DFT results

Q: What does r2SCAN+rVV10 with HSE06 band edges give for I-42m Cu2HgGeS4(110) on F-43m AlSb(110)?
A: The valence band offset of Cu2HgGeS4 with respect to AlSb is -0.0844 eV and the conduction band offset of Cu2HgGeS4 with respect to AlSb is -0.555 eV.

Q: What does r2SCAN+rVV10 give for the Pt(111)/SrO-ended SrTiO3(001) interface?
A: The metal–substrate distance is 2.42 angstrom.

Task: estimate the HSE06 with r2SCAN's spin-orbit shift result for monolayer WSeS stacked on monolayer PdSe2.
Answer: calculated Eg(PdSe2) 2.25 eV and calculated Eg(WSeS) 1.90 eV

Task: estimate the r2SCAN+rVV10 with HSE06 band edges result for Rb2S3(100) [Cmc21] grown on CuAlTe2(110) [I-42d].
Answer: valence band offset of Rb2S3 with respect to CuAlTe2 -1.19 eV and conduction band offset of Rb2S3 with respect to CuAlTe2 -0.903 eV

Task: estimate the r2SCAN+rVV10 result for F-43m ZnSe(110) on Ima2 Sr2In2O5(100).
Answer: minimum distance across the interface d_min 1.82 angstrom

Q: What does r2SCAN+rVV10 with HSE06 band edges give for ZnTe(110) [F-43m] grown on Tl2O(0001) [R-3m]?
A: The valence band offset of ZnTe with respect to Tl2O is -0.272 eV and the conduction band offset of ZnTe with respect to Tl2O is 0.799 eV.

Q: What does r2SCAN+rVV10 give for CaGe2O5(010) [P-1]/BiOF(001) [P4/nmm]?
A: The W_sep is 0.729 J m⁻², the minimum distance across the interface d_min is 2.29 angstrom and the interfacial dipole is 0.598 eV.

Task: estimate the r2SCAN+rVV10 with HSE06 band edges result for a ScGe(010) [Cmcm] contact on SrNb6O16(010) [Amm2] (remark: this method failed a lab check: a barrier's change between two metals on one substrate).
Answer: Schottky barrier Φn 0.0334 eV and Schottky barrier Φp 3.11 eV